{"compound": "NaCoScCl6", "space_group": "P-31c", "method": "DFT-HSE06", "largest unsigned sphere-projected magnetic moment among cobalt sites [μ_B]": 2.70}
{"compound": "Ba₇AgAu₄", "space_group": "Cm", "method": "DFT-r2SCAN", "computed energy gap including spin-orbit interaction [eV]": 0.00}
{"compound": "LaRuIrGe2", "space_group": "I-4m2", "method": "DFT-r2SCAN", "G-modulus [GPa]": 79.8, "Young's modulus (Y) [GPa]": 200, "Poisson's coefficient ν": 0.25, "mass per unit volume [g cm⁻³]": 10.2, "hydrostatic bulk modulus [GPa]": 132, "universal elastic anisotropy index": 0.19}
{"compound": "K₂SeS₂", "space_group": "Cmc2₁", "method": "r2SCAN+rVV10", "mean Bader effective charge QB of K [e]": 0.81, "mean Bader effective charge QB of Se [e]": 0.05, "mean Bader effective charge QB of S [e]": -0.84}
{"compound": "Y3MgSc3S8", "space_group": "R-3m", "method": "DFT-r2SCAN", "plasma energy ħω_p [eV]": 4.13, "√⟨v_F²⟩ [×10⁵ m/s]": 7.06, "resistivity–mean free path product (ρλ) [×10⁻¹⁶ Ω m²]": 21.7, "minimum unscreened plasma frequency [eV]": 4.03, "maximum plasma frequency [eV]": 4.17, "product of bulk resistivity and mean free path (ρ0λ) along the optimal axis [×10⁻¹⁶ Ω m²]": 21.3}
{"compound": "BaZnInSn₂", "space_group": "I-4m2", "method": "DFT-r2SCAN", "In 5p orbital occupancy per atom": 2.3, "indium 5p band centre (filled states only, Fermi level at zero) [eV]": -3.94, "Sn 5s orbital occupancy per atom": 1.5, "tin 5s band centre (filled states only, Fermi level at zero) [eV]": -7.88, "Sn 5p orbital occupancy per atom": 3.3, "tin 5p band centre (filled states only, Fermi level at zero) [eV]": -3.02}
{"compound": "La₂MnIn₈", "space_group": "P4/mmm", "method": "DFT-r2SCAN", "density of states at the Fermi level [per eV per atom]": 0.37}
{"compound": "K₃FeV₂O₈", "space_group": "P-3m1", "method": "r2SCAN+U shifted to the HSE06 gap", "RI (long-wavelength limit)": 1.95, "high-frequency dielectric constant ε∞": 3.82, "589 nm refractive index": 2.03, "birefringence Δn at long wavelengths": 0.051, "optical birefringence at 589 nm": 0.048, "Abbe coefficient": 17}
{"compound": "ScRu₃B₄", "space_group": "Cmcm", "method": "DFT-r2SCAN", "elastic modulus c11 [GPa]": 506, "elastic modulus c12 [GPa]": 167, "elastic modulus c13 [GPa]": 124, "elastic modulus c22 [GPa]": 510, "elastic modulus c23 [GPa]": 175, "elastic modulus c33 [GPa]": 521}
{"compound": "CuP", "space_group": "Cmcm", "method": "DFT-r2SCAN", "unscreened plasma energy of the conduction electrons [eV]": 6.13, "smallest principal Drude plasma energy ħω_p [eV]": 5.47, "position of the lowest plasmon resonance [eV]": 18.05, "opaque-surface solar absorptance α_sol [%]": 44, "visible transmittance T_vis at a film thickness of 10 nm [%]": 41, "width of the energy range where the principal components of Re ε differ in sign [eV]": 0.00}
{"compound": "CaSn₃Te₄", "space_group": "Cmmm", "method": "r2SCAN+rVV10", "Sn 5s orbital occupancy per atom": 1.9, "centre of gravity of the occupied Sn 5s states with respect to the top of the valence band [eV]": -6.53, "Sn 5p orbital occupancy per atom": 1.9, "Te 5s orbital occupancy per atom": 1.8, "centre of gravity of the occupied Te 5s states with respect to the top of the valence band [eV]": -11.69, "Te 5p orbital occupancy per atom": 4.6}
{"compound": "ZrTi₂AuN", "space_group": "P4/mmm", "method": "DFT-r2SCAN", "Zr 4d PDOS at EF (states/eV/Zr atom)": 0.48, "Ti 3d PDOS at EF (states/eV/Ti atom)": 0.78, "Au 5d PDOS at EF (states/eV/Au atom)": 0.12, "N 2p PDOS at EF (states/eV/N atom)": 0.033}